Computed values

tetragonal germanium diselenide [I$\bar{4}$2d], neutral point defect v$_{\mathrm{Se}}$, in the germanium-rich limit, using a cell of 30 atoms / PET-OMat-S (machine-learned potential) / formation energy E$_f$ 0.80 eV
η-Fe$_5$Si$_3$ / PBEsol+DMFT / maximum long-time d-shell magnetic moment in the paramagnetic phase 0.889 μ_B / maximum equal-time d-shell moment 1.911 μ_B
gamma-tellurium dioxide, (100) surface, film 10.7 angstroms in thickness / DFT-HSE06 / EA 3.46 eV
triclinic Hf$_2$ZrTiSe$_8$ [P1] / rVV10 (remark: doubtful: it relaxed to a cell whose proportions differ from the given one's by over 8%) / density of states within about 0.4 eV of the Fermi energy 0.220 states/eV per atom
tetragonal CaB$_2$C$_2$ [I4/mcm], (100) surface, film 10.7 angstroms in thickness / revTPSS (remark: doubtful: it includes the strain energy of another functional's geometry) / surface energy σ 2.26 J/m^2
orthorhombic BaTi$_2$HfO$_6$ [Pmn2$_1$], point defect Rb$_{\mathrm{Ba}}$, 1 of 4 replaced / r²SCAN50 / calculated energy of the lowest unoccupied state relative to the highest occupied state 2.798 eV / total spin moment per cell 7 μ_B / maximum atom-resolved spin moment 0.777 μ_B
tetragonal LaIrGa$_3$ [I4mm] / DFT-r2SCAN / ΔH$_f$ -0.76 eV atom⁻¹
YbPdBi [F-43m], (110) surface, 7.0 Å film / DFT-HSE06 / calculated energy gap 0.00 eV
Zr2Pt2GaSb [I-42d], (110) surface, 6.6 Å film / DFT-HSE06 (remark: doubtful: it includes the strain energy of another functional's geometry) / surface energy σ 1.87 J/m^2
Ta5Mo4 [I4/mmm] / DFT (LDA) (remark: doubtful: it includes the strain energy of another functional's geometry) / ΔH$_f$ -0.15 eV atom⁻¹
hexagonal Zr$_4$InGeN$_2$ [P$\bar{6}$m2], neutral point defect v$_{\mathrm{In}}$, 32-atom supercell, referenced to the pure elements / DFT-r2SCAN (remark: doubtful) / formation energy E$_f$ 2.66 eV
CuIrS2 [R-3m], (11-20) surface, 3.6 Å film / DFT-PBEsol / surface energy σ 0.90 J/m^2
rhombohedral Ti$_4$TaNb$_3$Ru$_8$ [R$\bar{3}$m], point defect W$_{\mathrm{Ti}}$ (site 1 of 2), 25% W doping / r²SCAN+rVV10 / density of states within about 0.4 eV of the Fermi energy 0.697 states/eV per atom
trigonal La$_3$Al$_4$Si$_6$ [P$\bar{3}$m1], neutral point defect v$_{\mathrm{La}}$ (12-fold site), 52-atom supercell, referenced to the pure elements / r²SCAN+SOC (remark: doubtful: it includes the strain energy of another functional's geometry) / formation energy E$_f$ 3.99 eV
tetragonal Co$_9$B$_2$Ge$_4$ [I$\bar{4}$2m], neutral point defect Co$_{\mathrm{i}}$, supercell size: 30 atoms / DFT-PBEsol / density of states within about 0.4 eV of the Fermi energy 0.950 states/eV per atom / spin polarisation in the vicinity of the Fermi level -30.06 % / total spin moment per cell 9.396 μ_B / maximum atom-resolved spin moment 0.933 μ_B
Au3Sn2Bi2 [C2/m] / DFT-r2SCAN / mean atomic volume 26.0 Å^3/atom